DFT results

TiO₂:Hf (rutile, 3 Hf_Ti in 8 f.u.), one fully relaxed SQS cell, Imm2, axes of the ideal rutile cell, a ≤ b by PBEsol (remark: the same calculation in PBEsol on the r2SCAN+rVV10 structure missed its lab check) -> ion-clamped dielectric constant in the a direction 5.88, high-frequency dielectric constant along b 5.88, clamped-ion dielectric constant in the c direction 6.97
Sc-substituted rutile TiO₂ (8-f.u. supercell, 2 Sc_Ti, 1 oxygen vacancy), -2% biaxially strained (001) film, most stable arrangement identified, orthorhombic Imm2, axes as in ideal rutile, taking a ≤ b by PBEsol (remark: the same calculation in PBEsol on the r2SCAN+rVV10 structure missed its lab check) -> ion-clamped dielectric constant in the a direction 5.83, high-frequency dielectric constant along b 5.83, clamped-ion dielectric constant in the c direction 6.44
RP-phase Ca₂HfO₄, film orientation: (001), biaxial strain: +2%, space group: Pbca, axes: ideal Ruddlesden-Popper cell, a ≤ b by PBEsol on r2SCAN+rVV10 geometries (remark: this method missed its lab check) -> ion-clamped dielectric constant in the a direction 4.06, high-frequency dielectric constant along b 4.06, clamped-ion dielectric constant in the c direction 3.96
(Al, P) co-doped anatase TiO₂ (1 Al_Ti + 1 P_Ti in 8 f.u.), stress-free P1 structure, lowest-energy arrangement identified, parent anatase axes, a ≤ b by PBEsol on r2SCAN+rVV10 geometries (remark: this method missed its lab check) -> ion-clamped dielectric constant in the a direction 5.70, high-frequency dielectric constant along b 5.30, clamped-ion dielectric constant in the c direction 5.15
K/Ta co-substituted Sr₃Ti₂O₇ (Ruddlesden-Popper phase, 2 K replacing Sr and 2 Ta replacing Ti in 2 f.u.), lowest arrangement found, stress-free, space group C2, the ideal Ruddlesden-Popper cell's axes a ≤ b by PBEsol on r2SCAN+rVV10 geometries (remark: this method missed its lab check) -> ion-clamped dielectric constant in the a direction 4.91, high-frequency dielectric constant along b 4.91, clamped-ion dielectric constant in the c direction 4.47
Al-substituted rutile TiO₂ (8-f.u. supercell, 2 Al_Ti, 1 oxygen vacancy), min-energy config. found, (101) film, 50% of full strain to SnO₂ lattice, SG P1, ideal rutile axes by LDA (remark: the same calculation in PBEsol on the r2SCAN+rVV10 structure missed its lab check) -> ion-clamped dielectric constant in the a direction 5.41, high-frequency dielectric constant along b 5.44, clamped-ion dielectric constant in the c direction 6.49
8-formula-unit perovskite CaTiO₃ cell containing 1 Sc and 1 Nb in place of Ti atoms, most favorable arrangement found, cell and ions relaxed, space group P1, referred to pseudo-cubic axes a ≤ b ≤ c by PBEsol on r2SCAN+rVV10 geometries (remark: this method missed its lab check) -> ion-clamped dielectric constant in the a direction 5.86, high-frequency dielectric constant along b 5.88, clamped-ion dielectric constant in the c direction 5.80
BaTiO₃ crystallized in a perovskite lattice, (001) epilayer, +3% equibiaxial strain, Amm2, pseudocubic axes chosen so that a ≤ b by LDA (remark: the same calculation in PBEsol on the r2SCAN+rVV10 structure missed its lab check) -> ion-clamped dielectric constant in the a direction 5.55, high-frequency dielectric constant along b 5.54, clamped-ion dielectric constant in the c direction 6.17
rutile TiO2 with 2 La for Ti and 1 O vacancy in 8 formula units, lowest arrangement found, stress-free, space group P1, the ideal rutile cell's axes a ≤ b by PBEsol (remark: the same calculation in PBEsol on the r2SCAN+rVV10 structure missed its lab check; the rutile cell is probably only metastable; the rutile cell is partly reconstructed) -> ion-clamped dielectric constant in the a direction 4.95, high-frequency dielectric constant along b 5.03, clamped-ion dielectric constant in the c direction 5.47
SrTiO₃ crystallized in a perovskite lattice, (110) film clamped to the lattice of SrNbO3, space group Cc, pseudocubic axes a ≤ b by LDA (remark: the same calculation in PBEsol on the r2SCAN+rVV10 structure missed its lab check; its symmetry isn't settled) -> ion-clamped dielectric constant in the a direction 6.03, high-frequency dielectric constant along b 6.03, clamped-ion dielectric constant in the c direction 5.69
BiScO₃ crystallized in a perovskite lattice, R3c, cell relaxed at zero pressure, pseudocubic frame with a ≤ b ≤ c by LDA (remark: the same calculation in PBEsol on the r2SCAN+rVV10 structure missed its lab check) -> ion-clamped dielectric constant in the a direction 6.24, high-frequency dielectric constant along b 6.24, clamped-ion dielectric constant in the c direction 6.24
periodic stack of TiO₂ and SiO₂ (001) layers sharing one rutile lattice, 1 and 3 cation planes in turn, stress-free, space group Cmmm, the ideal rutile cell's axes a ≤ b by PBEsol (remark: the same calculation in PBEsol on the r2SCAN+rVV10 structure missed its lab check) -> ion-clamped dielectric constant in the a direction 4.39, high-frequency dielectric constant along b 4.39, clamped-ion dielectric constant in the c direction 4.93